Computed values

isolated Al adatom at a close-packed step of the Al(100) surface
functional: transition-state theory on RPBE with r²SCAN+rVV10's prefactor
remark: the same calculation in r2SCAN+rVV10 missed its lab check on barriers
rate per path of hopping along the step's foot (25 °C): 2.5e+08 s⁻¹
rate per path of hopping along the step's foot (100 °C): 1.9e+09 s⁻¹
rate per path of hopping along the step's foot (250 °C): 1.8e+10 s⁻¹
rate per path of hopping along the step's foot (400 °C): 6.6e+10 s⁻¹

alpha-quartz SiO2, Hf(Si)–V(O) center, charge +1, spin 1/2, about C1 symmetry, nucleus: O with 2 Si at 1.58 to 1.64 Å, 1.58 Å from the atom with the most spin
functional: HSE06 hybrid DFT
remark: this charge is never the stable one
isotropic ¹⁷O hyperfine coupling a: -34.9 MHz
axial ¹⁷O hyperfine coupling b (A∥ = a + 2b): -11.9 MHz
quadrupole coupling eQVzz/h of ¹⁷O: -5.31 MHz
field-gradient asymmetry η: 0.38
net spin on the atom (in its Voronoi cell): 0.072 electrons
net s spin on the atom (in its PAW sphere): 0.004 electrons

CH3C(CH)NC(CH3)(O)O(ads) → CH3C(CH)NC(CH3)O(ads) + O(ads) on the Cu(111) surface
functional: RPBE//rev-vdW-DF2
activation barrier from the adsorbed reactant: 0.20 eV

4H-SiC (P63mc) with N on 0.781% of the C sites (3.8×10²⁰ cm⁻³), periodic array of neutral dopants, site beside 4 Si (hexagonal), at the undoped r2SCAN lattice, site symmetry 3m, no spin-orbit coupling
functional: r2SCAN meta-GGA
remark: not checked against measurements; another form is close in energy, and other methods may prefer it
band velocity relative to the undoped band's (corrected for the array's band folding, at the Fermi surface): 0.95
spectral weight kept by the unfolded band (at the Fermi surface): 81 %
share of the band on N (at the Fermi surface): 1.3 %
share of the band on the replaced atom before doping (at the Fermi surface): 0.1 %

α-GeSe, point defect Ru(i), using elemental reference phases for the atomic chemical potentials
functional: HSE06 hybrid DFT
remark: a lower state may be missing; a hybrid suits this metal reservoir poorly; not checked against measurements
formation energy with Fermi level in mid gap: 0.91 eV
most stable charge with Fermi level in mid gap: 0.00 e
formation energy with Fermi level at valence band top (charge +2): -0.32 eV
formation energy with Fermi level at valence band top (charge 0): 0.91 eV
formation energy with Fermi level at valence band top (charge -1): 1.74 eV
formation energy with Fermi level at valence band top (charge -2): 2.65 eV

NH2/NH-terminated amorphous Si3N4 (4.3 NH2/nm², 4.3 NH/nm²), reaction N-H* + AlMe2(OiPr) → N-AlMe(OiPr)* + CH4 (AlMe2(OiPr) = isopropoxodimethylaluminium), 1.16 nm² supercell, gas pressure 10 Pa
functional: transition-state theory on rev-vdW-DF2//r²SCAN+rVV10
remark: this method missed its lab check on sticking probabilities; its edge-sharing tetrahedra may be unusually reactive; one patch of a glass that a learned potential made; the slab has a lower form; with estimated vibrations
log10 of the rate constant of the reaction from the adsorbed state in s⁻¹ (250 °C): 1.4

Ba-doped SrTiO3 perovskite (1 Ba replacing Sr per 4 f.u.), coherent (001) film in the Pm phase at +1% in-plane strain, pseudocubic axes chosen so that a ≤ b
functional: DFT-LDA
remark: not checked against measurements; for one orientation of the dopants; the cell is polar, so this may be a frozen ferroelectric's response; omits the quantum motion that keeps real SrTiO3 non-polar; includes local shifts around the defects
ionic polarization from formal charges: 17.6 μC/cm²

Zr_Al substitutional defect at the 180° DW on (10-10) in wz-AlN, zigzag-type IDB*, defect charge state +1, defect coverage of one per 93 Å² of wall
functional: HSE06 on r²SCAN+rVV10 geometries
remark: not checked against measurements; uncorrected for its images' field, which can attract the wall
binding energy to the wall (positive if they attract): 0.028 eV
size of its energy difference between the two domains: 0.000 eV

amorphous InGaZnO_x (In/Ga/Zn molar ratio 1/1/4), H atom (neighbours Zn at 1.63 Å (which has 3 O), Ga at 1.83 Å (4 O); nearest O at 2.42 and 2.43 Å) at an O vacancy holding one H (charge 0; as H on metal; the missing O was bonded to 2 Ga and 2 Zn; nearest metals Zn at 1.4 Å, Ga at 1.9 Å, Ga at 2.3 Å, Zn at 2.6 Å and Zn at 3.0 Å)
functional: LAK on r²SCAN geometries
remark: a learned potential made the glass; this form is never the stable one in HSE06
net s spin on the atom (in its PAW sphere): 0.028 electrons

initially unpassivated, dimerized silicon (100) in the buckled p(2×2) structure, after adsorbing 6.8 bromine atoms per nm², 1.18 nm² supercell
functional: RPBE//r²SCAN+rVV10
remark: r2SCAN+rVV10 missed its lab check on level shifts
shift of the vacuum level from the unmodified surface (against the potential deep in the slab): 0.40 eV

monoclinic HfO2, Ti(Hf)–H(i) center, charge 0, spin 1/2, about C1 symmetry, nucleus: O with 1 H at 1.80 Å, 2 Hf at 2.05 to 2.11 Å and 1 Ti at 2.09 Å, 2.09 Å from the atom with the most spin
functional: DD-PBE0 on HSE06 geometries
isotropic ¹⁷O hyperfine coupling a: 3.27 MHz
axial ¹⁷O hyperfine coupling b (A∥ = a + 2b): -1.83 MHz
quadrupole coupling eQVzz/h of ¹⁷O: -1.05 MHz
net spin on the atom (in its Voronoi cell): 0.013 electrons

the reaction HCOOH* → HCOO* + H* on Mo(110) precovered with 7.1 F per nm², 1.12 nm² cell
functional: harmonic transition-state theory on RPBE//rev-vdW-DF2
remark: the layer rearranges into a higher form than its reference, and a lower one may exist; any barrier to entering the layer is left out; further bonds break past the saddle
log10 of the reaction probability per collision from the gas (300 °C, if the layer doesn't block it): -10.6

5-layer stack of MoS2 in AbA CaC BcB CaC AbA stacking, stacking order: bottom → top, anions: uppercase
functional: HSE06 on r²SCAN+rVV10 geometries
remark: not checked against measurements
valence band maximum relative to the vacuum above (at Γ): -5.813 eV
share of the valence band maximum on layer 1 from the bottom: 8 %
share of the valence band maximum on layer 2 from the bottom: 26 %
share of the valence band maximum on layer 3 from the bottom: 32 %
share of the valence band maximum on layer 4 from the bottom: 26 %
share of the valence band maximum on layer 5 from the bottom: 8 %

cobalt-doped ZrO2 in the polar Pca2_1 phase, Co on 6.25% of cation sites with compensating V_O on 3.12% of O sites, zero stress, single Zr30Co2O62 SQS, single domain, axis 1 ∥ long axis, axis 3 ∥ P (fluorite reference)
functional: DFT (PBEsol)
remark: not checked against measurements
elastic constant C11: 313 GPa
elastic constant C22: 341 GPa
elastic constant C33: 350 GPa
elastic constant C23: 119 GPa
elastic constant C13: 103 GPa
elastic constant C12: 124 GPa

rubidium–barium neutral-atom pair in isolation, lowest-lying state found, unrestricted orbitals
functional: scalar-relativistic r²SCAN
expectation value of S² (0.35 Å apart): 0.77
expectation value of S² (0.4 Å apart): 3.76
expectation value of S² (0.45 Å apart): 0.75
expectation value of S² (0.5 Å apart): 0.76
expectation value of S² (0.6 Å apart): 1.90
expectation value of S² (0.7 Å apart): 0.76

gaseous TaMe4, name: tetramethyltantalum
functional: ωB97M-V without VV10//ωB97X-D3(BJ)
remark: a structure keeps a stray imaginary mode
dipole moment: 0.00 D

polar orthorhombic (Pca21) HfO2 with Lu on 12.5% of the cation sites and Nb on 12.5% of the cation sites, stress-free, one quasi-random Hf24Lu4Nb4O64 cell, uniform polarization reversal with the polar and spacer layers swapping roles
functional: r²SCAN+rVV10
remark: not checked against measurements
energy of the reversed state relative to the start, with the dopants left in place: -3.7 meV per formula unit
spontaneous polarization (half the charge switched along c): 54.0 μC/cm²

Co (P63/mmc, No. 194), brittle cleavage along a (0001) sheet of Ga solutes occupying Co lattice sites, Γ_Ga = 4.78 nm⁻² (1 per 4 primitive 2D cells), cell charge q = 0, cleaved between atomic planes spaced by 1.98 Å
functional: DFT (PBEsol)
traction (at a rigid opening of 2.2 Å): 5.10 GPa

Rh(Me-amd)(CO)2 adsorbed on Rh(111) precovered with 23.5 B per nm², 1.57 nm² cell, Me-amd: N,N'-dimethylacetamidinate
functional: RPBE//rev-vdW-DF2
remark: the same calculation in rev-vdW-DF2 missed its lab check on clean surfaces; the surface itself rearranges; an adsorbed state may be short-lived; the layer has a lower arrangement that the search missed; the search may have missed a lower arrangement of the layer; it binds differently on the clean surface
change in adsorption energy from the clean surface (positive if weaker): 0.73 eV

clean Ge(100)-p(2×2) with buckled dimers, Si atom (in H8NSi3; bonded to 3 H and N; Si-N 1.72 Å) of reacted trisilylamine (split into H8NSi3 (on Ge) and H (on Ge)), surface coverage 0.78 nm⁻²
functional: HSE06 ΔSCF on r²SCAN+rVV10 geometries
remark: not checked against measurements; other products may be lower
core-level Si 2p3/2 binding-energy shift (relative to Si bonded to 3 H and N in gaseous SiH3(NSi2H6)): -0.92 eV

gaseous GaMe2I, name: iododimethylgallium
functional: binary-encounter-Bethe (BEB) theory on Hartree-Fock orbitals with an ωB97M-V threshold
remark: not checked against measurements
total electron-impact ionization cross section at 10 eV: 0.225 Å²
total electron-impact ionization cross section at 12 eV: 1.35 Å²
total electron-impact ionization cross section at 15 eV: 3.20 Å²
total electron-impact ionization cross section at 20 eV: 6.65 Å²
total electron-impact ionization cross section at 30 eV: 10.8 Å²
total electron-impact ionization cross section at 50 eV: 13.8 Å²

bare TiO2 anatase (101), etch step SF6(g) → F (on 1 Ti) + SF5 (on 1 O) (SF6 breaking its S-F bond), 1.16 nm² supercell
functional: HSE06-D3(BJ)//r²SCAN+rVV10
remark: not checked against measurements
activation barrier (from the adsorbed state): 2.71 eV
transition-state energy (relative to the separated reactants): 2.37 eV
reverse barrier: 3.59 eV
overall barrier (largest rise from any state to a later one): 2.71 eV

PtAl (P213, No. 198), suspended (111)-oriented film, 0.56 nm in thickness,, 8-atomic-layer slab, asymmetrically terminated, top ending in Pt and truncated 0.87 Å above the next Al layer, 300 K, J ∥ [10-1]
functional: r2SCAN meta-GGA
remark: not checked against measurements
ballistic conductance per width (Fermi level shifted by -0.2 eV): 3.30 G₀/nm
ballistic conductance per width (Fermi level shifted by -0.1 eV): 3.75 G₀/nm
ballistic conductance per width (Fermi level shifted by +0.1 eV): 2.46 G₀/nm
ballistic conductance per width (Fermi level shifted by +0.2 eV): 2.46 G₀/nm

interstitial hydrogen in amorphous Ga2O3, average over samples, Fermi energy at the conduction band bottom, with respect to ½H2
functional: r2SCAN meta-GGA
remark: a learned potential made the glass; not checked against measurements
formation energy at the most stable site (charge +1): -0.41 eV
formation energy at the most stable site (charge -1, counting only the hydride at -1): 0.33 eV